Calculated properties

SG4 run on tetragonal YScSe [P4/nmm], with the lattice vectors of YScTe finished: bulk modulus = 39 GPa
MACE-MPA-0 (machine-learned potential) run on monoclinic KLu2NbO6 [P2_1/c] finished: volume = 14.2 Å³ per atom
hybrid DFT (HSE06) run on AlB4N5 [I-4], +1.5% uniaxial strain along [001] finished: calculated band gap = 5.19 eV
DFT (r2SCAN) run on monoclinic Y4SnGeSe2 [P2/m], with the lattice vectors of Sc4SnGeSe2 finished: mean distance to the nearest neighbour = 2.783 Å, mean distance from the Y site to its 6 nearest neighbours = 2.805 Å
PET-OMAD-S (machine-learned potential) run on trigonal CsInCdCl6 [P312] finished: lowest optical phonon at the zone centre (negative if imaginary) = 41.03 cm⁻¹
DFT-PBEsol run on monoclinic Pb2Sn2MgCdSe6 [C2] finished: formation energy = -0.58 eV per atom
DFT (r2SCAN) run on rhombohedral NaLaIn2I6 [R3], uniaxial [0001] strain of -4.5% finished: volume = 44.6 Å³ per atom
r2SCAN+D3(BJ) run on rhombohedral TaNbS4 [R3m] finished: volume = 19.2 Å³ per atom
DFT-PBEsol run on La2Ru3CoPb4 [P-4m2] finished: volume = 22.7 Å³ per atom
DFT (LDA) run on trigonal Li2AgF3 [P-3m1] finished: onset of strong absorption (10 per μm) = 3.752 eV, reflectance at 589 nm = 9.496 %, refractive index at 589 nm = 1.891, extinction coefficient at 589 nm = 0.000, refractive index at 193 nm = 1.293, extinction coefficient at 193 nm = 0.615
HSE06+D3(BJ) run on monoclinic VBr3 [C2/m], with the lattice vectors of VCl3 finished: magnetic moment = 0.50 μB per atom
hybrid DFT (HSE06) run on rhombohedral Ti3NbC2N2 [R3m], -4.5% axial strain along [11-20] at fixed cross-section finished: density of states within about 0.2 eV of the Fermi level = 0.273 states/eV per atom, energy relative to the unstrained cell = 39.76 meV/atom, uniaxial stress, positive in tension = -29.80 GPa
DFT-PBEsol run on Ca3Ga2O6 [I4/mmm] (remark: without LO-TO splitting) finished: highest zone-center phonon = 686 cm⁻¹
r2SCANh run on monoclinic B2Al2P3Sb [Cm] finished: volume = 17.5 Å³ per atom
DFT-PBEsol run on tetragonal TiFe3Al2 [P4/mmm] finished: volume = 12.0 Å³ per atom
mBEEF run on Pd2Al [I4/mcm] finished: density of states within about 0.2 eV of the Fermi level = 0.341 states/eV per atom